Simulation summary

Within HSE06, the complex formed by a Li-on-Mg substitution and a Li-on-Mg substitution in magnesium monoxide (charge 0, spin 1, about D2h symmetry, nucleus: O with 6 Mg at 2.10 to 2.17 Å, 2.77 Å from the atom with the most spin, mean of 2 alike) (remark: HSE06, which gave the structure, may spread the hole too far) is found to have a net p-electron spin within the atom's projector augmented-wave sphere of 0.102 electrons. Within HSE06, the complex formed by a N-on-O substitution and a W-on-Hf substitution in ordered Hf$_{0.5}$Zr$_{0.5}$O$_2$ [Pc, No. 7] (polar orthorhombic phase, Hf and Zr in alternate (001) planes, charge -1, spin 1, on the O site with 2 Hf and 2 Zr at a mean 2.19 Å, about C1 symmetry, nucleus: N with 1 W at 2.05 Å, 2 Zr at 2.09 to 2.18 Å and 1 Hf at 2.19 Å, part of the defect, 2.05 Å from the atom with the most spin) is found to have a net p-electron spin within the atom's projector augmented-wave sphere of 0.019 electrons. Within HSE06, the complex formed by a F-on-O substitution and a Ge-on-Al substitution in α-aluminum(III) oxide (charge +1, spin 1/2, about C1 symmetry, nucleus: O with 3 Al at 1.86 to 1.98 Å and 1 Ge at 2.09 Å, 2.09 Å from the atom with the most spin) (remark: this charge is never the stable one) is found to have a net p-electron spin within the atom's projector augmented-wave sphere of 0.063 electrons. Hg on Hf's site in monoclinic HfO2 [P21/c] (charge -1, spin 1/2, about C1 symmetry, nucleus: O with 2 Hf at 2.01 to 2.07 Å and 1 Hg at 2.12 Å, 2.69 Å from the atom with the most spin) was studied in HSE06, where its net p-electron spin within the atom's projector augmented-wave sphere equals 0.187 electrons.